Computed values

Mn4Co4BiSb3 (P-43m) by r²SCAN (remark: doubtful) → formation enthalpy -0.08 eV/atom
VSiGe (P3_212, No. 153) by HSE (remark: without LO-TO splitting) → top zone-centre optical mode 376 cm-1
wurtzite MgO (P63mc) by GGA-PBEsol → theoretical min. direct gap 3.360 eV [measured: MgO (rock-salt, Fm-3m): band gap 7.8 eV (approximate)]
ordered Mg0.5Zn0.5S0.25Te0.75 (Pmm2, No. 25), uniaxially strained by +1% along [100] by GGA-PBEsol → average volume per atom 28.0 Å³ per atom
ruthenium(IV) sulfide (Pnnm, No. 58) by HSE → theoretical min. direct gap 2.781 eV [measured: RuS2 (Pa-3): smallest direct gap 1.85 eV]
KAgF6 (R-3m), at 6 GPa by r²SCAN → lowest zone-center optical phonon frequency (negative if imaginary) -86.50 cm-1, mean high-frequency relative permittivity 3.317, long-wavelength refractive index n∞ averaged over polarisation directions 1.821
InBNP (R3m, No. 160), at p = 10 GPa by GGA-PBEsol → average volume per atom 12.9 Å³ per atom
Sr2Ge3Al (P-6m2, No. 187) by DFT-LDA → formation enthalpy -0.51 eV/atom
Mg2HfO4 (Fd-3m, No. 227), at p = 4 GPa by PET-MAD-S 1.6 (machine-learned potential) → average κL at 300 K 19.37 W m⁻¹ K⁻¹, average κL at 300 K (isotopically pure) 19.71 W m⁻¹ K⁻¹
LaAlO3 (P21/m) by r²SCAN → formation enthalpy -3.58 eV/atom [measured: LaAlO3 (perovskite, R-3c): formation enthalpy -1801.6 kJ/mol (298 K)]
ordered AlP0.5Sb0.5 (R3m, No. 160), (10-10) plane strained biaxially by -4.5% by PET-OMAD-S+D3(BJ) (machine-learned potential) → average κL at 300 K 17.78 W m⁻¹ K⁻¹, in-plane (⊥ c) lattice thermal conductivity at 300 K 19.28 W m⁻¹ K⁻¹, lattice thermal conductivity κL along c at 300 K 14.78 W m⁻¹ K⁻¹, average κL at 300 K (isotopically pure) 17.90 W m⁻¹ K⁻¹
KBiO2 (C2/c), +2% biaxial strain in the (010) plane by HSE → theoretical min. direct gap 2.692 eV
CsPbInCl6 (P312, No. 149), uniaxially strained by -1.6% along [11-20] by r2SCAN+rVV10 → strain-induced change in total energy 0.092 meV per atom, uniaxial stress (tension positive) -0.060 GPa
Ba2Nb2O7 (C2/m, No. 12), uniaxially strained by +3% along [010], zero transverse strain by evGW0@r2SCAN → theoretical min. direct gap 5.959 eV
TiW2NbSi4 (Pmm2, No. 25) by GGA-PBEsol → formation enthalpy -0.31 eV/atom
ordered Sc0.5In0.5N (R3m, No. 160), (0001) plane strained biaxially by -1.5%, remaining dimensions unchanged by DFT-LDA → strain-induced change in total energy 7.518 meV per atom, mean in-plane stress (negative in compression) -5.700 GPa
Be2CuInTe4 (I-42m, No. 121) by GGA-PBEsol → average volume per atom 25.7 Å³ per atom
CsMgSbBr6 (P312, No. 149), at p = 3 GPa by HSE → theoretical energy band gap 3.36 eV
ordered Mg0.5Cd0.5S0.25Te0.75 (Pmm2, No. 25) by GGA-PBEsol (remark: doubtful) → mean high-frequency relative permittivity 6.738, long-wavelength refractive index n∞ averaged over polarisation directions 2.596
IrSF (P3m1, No. 156) by PBEsol+D3(BJ)-ATM+SOC → electron effective mass 1.02 m0
Zn3Sb6Se2S (Cm, No. 8) by PET-MAD-S 1.6+D3(BJ) (machine-learned potential) → bulk modulus B 38 GPa
ordered Sn0.25Ge0.75 (R-3m, No. 166), uniaxially strained by +2% along [11-20] by HSE12 → density of states within about 0.2 eV of the Fermi energy 0.020 states/eV per atom, strain-induced change in total energy 3.439 meV per atom, uniaxial stress (tension positive) 2.119 GPa
BaZn2Al2 (P4/mmm, No. 123) by HSE → density of states within about 0.2 eV of the Fermi energy 0.314 states/eV per atom, Voigt–Reuss–Hill shear modulus 38.64 GPa, E_VRH 92.50 GPa, c11 106.7 GPa, c12 9.86 GPa, c13 34.11 GPa
Ti2InZn (P4/mmm, No. 123) by MS1 → formation enthalpy -0.25 eV/atom
Y2ZrP3 (I4/mmm, No. 139), (001) plane strained biaxially by +1% by r²SCAN (remark: without LO-TO splitting) → top zone-centre optical mode 338 cm-1
HgZnSeTe (P3m1) by PET-OMat-S (machine-learned potential) → lowest zone-center optical phonon frequency (negative if imaginary) 14.40 cm-1
Ba2Y2O5 (C2/m, No. 12) by PET-OMAD-S (machine-learned potential) → Voigt–Reuss–Hill shear modulus 43.10 GPa, E_VRH 113.7 GPa, VRH Poisson's ratio 0.319, longitudinal sound speed in the polycrystalline material 5.303 km s⁻¹, shear sound speed (polycrystalline) 2.734 km s⁻¹, θD^el 354.2 K
ordered HgSe0.75S0.25 (Amm2, No. 38) by MS2 → average volume per atom 29.9 Å³ per atom
Ir2CuAl (P4mm, No. 99) by PET-MAD-S 1.6 (machine-learned potential) → average volume per atom 13.3 Å³ per atom
Sn2Si (C2/m) by HISS+SOC → theoretical energy band gap 0.00 eV
PbCdSnS3 (P3m1, No. 156), (0001) plane strained biaxially by -0.75% by GGA-PBEsol → lowest zone-center optical phonon frequency (negative if imaginary) 55.73 cm-1
Mg2LaCu2 (I4/mmm, No. 139) by GGA-PBEsol → lowest zone-center optical phonon frequency (negative if imaginary) 101.2 cm-1, 300 K lattice-scattering resistivity in the basal plane 16.51 μΩ·cm, phonon-limited electrical resistivity ρc at 300 K 16.66 μΩ·cm, electron-phonon coupling strength λ 0.402, electron mean free path (EMFP) at 300 K 6.660 nm